DFT results

compound  symmetry  theory  remark  result  lab value
IrCuZnSn  I-4m2  HSE06  without LO-TO splitting  highest Γ-point phonon frequency 196 cm^-1  -
KTaN2  I-42d  WC  -  effective mass of electrons 0.62 m₀  -
rhombohedral Mg3Nb2O8  #166  r2SCAN+rVV10  -  calculated E_g 4.9 eV  -
CuPt-type InGaP2  -  r2SCANh  -  calculated E_g 1.6 eV  band gap 1.85 eV (CuPt-ordered, 298 K, ordered alloy, smallest gap observed)